Calculated properties

Formula  System  Theory  Remark  ¹⁷O quadrupole coupling constant (C_Q) [MHz]  ηQ
InGaZnO4 (amorphous)  O atom (bonded to 2 In and 1 Ga; 2.88 Å from the defect) at an O vacancy holding one H (charge -1; as H on metal; the missing O was bonded to 3 In and 1 Ga; nearest metals In at 1.6 Å, In at 1.8 Å, In at 2.2 Å, Zn at 3.5 Å and Ga at 3.6 Å)  r2SCAN  such values missed their lab check; a learned potential made the glass; metals trap two of the electrons, and in HSE06 such forms are almost never as stable as charge +1  4.06  0.15